## monoclinic gallia, (001) facet, 22.3 Å film
r2SCAN meta-GGA results
remark: doubtful: it includes the strain energy of another functional's geometry
surface energy: 1.4 J/m^2

## ε-Cu3Sn [Pmmn], (100) facet, 4.3 Å film
r2SCAN meta-GGA results
remark: doubtful: it includes the strain energy of another functional's geometry
surface energy: 1.0 J/m^2